Simulation summary

- freestanding (001)-oriented tetragonal HfO2 (P42/nmc) thin film with a thickness of 6 cation layers, indexed on a 3.6 × 3.6 × 5.2 Å cell, with 1 × (O replaced by 2 F) on each face per 25 Å² cell: r²SCAN on r²SCAN+rVV10 geometries (remark: not checked against measurements; the film left that phase as it relaxed, and what it became depends on the search) excess energy normalised to surface area, averaged over both sides, taking the crystal and free HF and H2O at 0 K as zero -0.333 J/m2, formation energy relative to bulk monoclinic P21/c and gas-phase HF and H2O at 0 K 59.6 meV per cation, oxygen-to-fluorine substitution energy of the bare film per O replaced by 2 F (reactant HF, byproduct H2O, negative if favorable) -2.885 eV, abs. face-to-face vacuum-level offset 0.00 eV
- polar o-phase (Pca21) ZrO2 (101) film with 8 layers of metal ions and vacuum on both sides, polar axis c, with 1 × (O replaced by 2 F) on each face per 37 Å² cell, faces named by its polarization as cut: r²SCAN on r²SCAN+rVV10 geometries (remark: not checked against measurements; the film left that phase as it relaxed, and what it became depends on the search) excess energy normalised to surface area, averaged over both sides, taking the crystal and free HF and H2O at 0 K as zero 0.309 J/m2, formation energy relative to bulk monoclinic P21/c and gas-phase HF and H2O at 0 K 139.2 meV per cation, oxygen-to-fluorine substitution energy of the bare film per O replaced by 2 F (reactant HF, byproduct H2O, negative if favorable) -3.686 eV, vacuum level (VL) offset of the +P face with respect to the −P face 0.00 eV